First-principles data

compound	symmetry	case	functional	remark	surface formation energy [J/m²]
(010)-oriented HfTi2SiO8 surface	No. 35	9.7 Å film	r²SCAN	-	1.11
(010)-oriented HfZrW2C4 surface	No. 12	6.3 Å film	r²SCAN	-	3.02
(001)-oriented MgIn8 surface	No. 139	4.9 Å film	r²SCAN	-	0.44
(110)-oriented K2YO6I surface	No. 225	5.8 Å film	r2SCAN+D3(BJ)	-	1.40
Sc3PtGa5	P-62m	(10-10) surface, 17.2 Å film	r2SCAN+SOC	doubtful: it includes the strain energy of another functional's geometry	1.58
CaMgAuAl	C2/m	(110) surface, 8.1 Å film	HSE06	doubtful: it includes the strain energy of another functional's geometry	1.06
BaRh2In5	Immm	(010) surface, 19.5 Å film	PBEsol	-	0.94
(010)-oriented Pb3SSe2 surface	No. 11	8.5 Å film	PBEsol	-	0.36
(11-20)-oriented Co2Pd3Ni2 surface	No. 160	3.9 Å film	r²SCAN	-	1.89
(10-10)-oriented ScGaAl2O6 surface	No. 164	8.2 Å film	PBEsol	-	1.24
(110)-oriented TlInF3 surface	No. 12	8.4 Å film	PET-MAD-S 1.6 (machine-learned potential)	-	0.25
(010)-oriented Y2RhSn surface	No. 11	7.7 Å film	TM	doubtful: it includes the strain energy of another functional's geometry	1.42